compound & symmetry & case & functional & result \\
\hline
TiMnMoO7 & #2 & - & PBE+U & lattice constant a 5.577 Å; b lattice parameter 6.686 Å; lattice constant c 8.014 Å \\
ordered Hf0.5Zr0.25Ti0.25N & #65 & at 2 GPa & GGA-PBEsol & lattice constant a 6.265 Å; b lattice parameter 8.864 Å; lattice constant c 3.140 Å; mass density 10.52 g/cm3; mean nearest-neighbour (NN) spacing 2.191 Å \\